Computed values

| Formula | Case | Theory | Remark | ΔE$_{seg}$ for the preferred segregation site, vs an interstitial site in bulk NiAl (<0 = bound) [eV] |
|---|---|---|---|---|
| O in an interstitial site at the N-terminated wurtzite-AlN(000$\bar{1}$)/NiAl(110) coincidence interface | Γ = 1/0.93 atoms/nm², 8:11 interface supercell, twisted by 12.4°, AlN lattice strained 3.7% and -2.7% | RPBE | not checked against measurements; an idealized interface, with no sites tried inside the AlN | -2.78 |